| Crystal | Space group | Case | Method | Orientationally averaged effective hole mass (harmonic average) [mₑ] |
|---|---|---|---|---|
| In3GaP4 | Amm2 | - | GLLB-SC | 0.210 |
| C32H30O8S2 | P-1 | at 1 GPa | PBEsol+D3(BJ) | 5.253 |